## trigonal ordered Hf<sub>0.5</sub>Ti<sub>0.5</sub>Se<sub>2</sub> (P-3m1), antimony dopant on a titanium site, substituted fraction x = 1/4
PBE+D3(BJ) results
density of states within about 0.4 eV of the Fermi level: 0.236 states/eV per atom

## tetragonal Ni<sub>2</sub>B (dinickel boride) (I4/mcm), (101) facet, 4.8 Å thick layer
PBE results
remark: doubtful
density of states within about 0.2 eV of the Fermi level: 0.533 states/eV per atom